Simulation summary

thiospinel CuS4Ti2 (Fd-3m) by r²SCAN -> highest phonon frequency ω_max 412 1/cm, mean phonon frequency 226 1/cm, θ_D (from mean phonon frequency) 433 K, widest gap in the phonon density of states 64 1/cm, zero-point vibrational energy 42.0 meV atom⁻¹, c_V(298 K) 0.543 J g⁻¹ K⁻¹
HfSnSi2O7 (C2) by r²SCAN -> refractive index with the optical electric field at polar angle 1° from the z-axis and azimuthal angle 180° from the x-axis 1.893, refractive index n_b (E ∥ b) 1.963, n_a 2.008